First-principles data

We ran r2SCAN on Zr substituting for La in La2Pd4GaAl3 (C222) (1 in 6) and found that its lattice constant a is 6.068 angstrom, its lattice constant b is 6.308 angstrom, its unit cell dimension c is 10.05 angstrom, its ⟨dNN⟩ (dopant site, 18-fold coordination) is 3.328 angstrom and its change in average atomic volume is -2.288 %. We ran HSE06 on substitutional Hg on the Cd site (site 1 of 3) in Cd6ZnS7 (F222) (1/12 substitution) and found that its calculated width of the largest electronic gap close to EF is 2.039 eV and its calculated occupied-unoccupied gap is 2.039 eV. We ran r2SCAN+rVV10 on V6RhCu (Pm-3) and found that its DOS near EF (about ±0.4 eV) is 0.985 states/eV per atom. We ran HSE06 on the (110) Nb5Pd4As4 surface (I4/m) (14.8-Å-thick slab) and found that its calculated energy gap is 0.00 eV. When ordered Mg0.4Cd0.6Se0.6Te0.4 (R3m) is calculated with TM, the calculated Eg^dir is 0.634 eV. When the (100) MgAuZn2 surface (I-4m2) (12.2-Å-thick slab) is calculated with HSEsol+SOC, the work function Φ is 4.22 eV. We ran PBEsol on the (001) ZrCo4P2 surface (P42/mnm) (3.5-Å-thick slab) and found that its nearest-neighbor distance averaged over all atoms is 2.256 angstrom, its separation of the film's two opposite outermost atomic planes is 2.138 angstrom and its smallest interatomic separation is 2.193 angstrom. When cubic K2MnF6 is calculated with r2SCAN+rVV10, the highest spin moment of any atom is 2.567 Bohr magnetons. We ran PBEsol on the (010) CaYRhGa surface (Amm2) (4.0-Å-thick slab) and found that its calculated energy gap is 0.00 eV. We ran HSE06 on the (010) Mg8Au3Bi2 surface (Cmmm) (21.9-Å-thick slab) and found that its DOS near EF (about ±0.2 eV) is 0.230 states/eV per atom. When the (010) Mg2La3Pt2AuIn surface (Amm2) (19.7-Å-thick slab) is calculated with AM05 (remark: doubtful: it includes the strain energy of another functional's geometry), the E_surf is 1.33 J/m². When the (110) Ti2MnIn surface (P4/mmm) (4.3-Å-thick slab) is calculated with HISS, the calculated energy gap is 0.00 eV. When Ni5Pt3Si4 (I-42m) is calculated with r2SCAN+rVV10, the calculated energy gap is 0.00 eV. We ran vdW-DF-cx on substitutional O on the N site (next to 1 Ge and 3 Si) in ZrGe2Si3N8 (Imm2) (1/16 substitution) (remark: doubtful: it includes the strain energy of another functional's geometry) and found that its energy of substitution is -0.92 eV. When CaTlBr3 (P21/m) is calculated with r2SCAN, the effective mass of electrons is 0.62 m_0. We ran r2SCAN+D4 on the (110) AgIn2SbTe2 surface (Cmc21) (13.7-Å-thick slab) and found that its ionization potential (IP) is 4.65 eV. We ran HSEsol on the (001) Nb8Fe surface (Fmmm) (13.6-Å-thick slab) and found that its work function Φ is 4.83 eV. We ran HSE06 on the (110) Mg3IrCu surface (Cmcm) (8.6-Å-thick slab) (remark: doubtful: it includes the strain energy of another functional's geometry) and found that its E_surf is 1.18 J/m². When the (100) Ag3AsS4 surface (I-42m) (14.1-Å-thick slab) is calculated with r2SCAN, the electron affinity χ is 5.01 eV. We ran r2SCAN on V2MoAl (Ama2) and found that its formation energy from the elements is -0.23 eV/atom. When the (11-20) ScMoC2 surface (P63/mmc) (7.8-Å-thick slab) is calculated with r2SCAN, the E_surf is 2.75 J/m². When BaMgRu2O8 (I-4) is calculated with PBEsol, the magnetic moment is 0.13 μ_B/atom. We ran r2SCAN+D4 on a neutral missing Ac atom in K2AcLaS4 (P2/m) (vs. pure elements, 32 atoms/cell) and found that its E_form is 11.05 eV. When substitutional Ti on the Hf site (site 2 of 2) in Hf2Pt3Ni3 (P63/mmc) (1/12 substitution) is calculated with r2SCAN, the energy of substitution is 0.54 eV.